Compound	Theory	Remark	Grain boundary energy [J/m²]
(33$\bar{6}$5) TB in WC-type TaN	DFT-PBEsol	not checked against measurements; a lower structure may exist	3.491